Computed values

rhombohedral RbKSrCr2O8 (space group R3m)
functional: PBEsol
remark: doubtful: the cell and its end members may not have kept one structure
energy of mixing from K2SrCr2O8 and Rb2SrCr2O8 in the R-3m structure: 2.455 meV/atom